DFT results

According to HSE06, the H interstitial complexed with Mg substituting for Hf in m-HfO₂ (remark: shallow levels aren't counted) has a lowest stable charge of -3 e.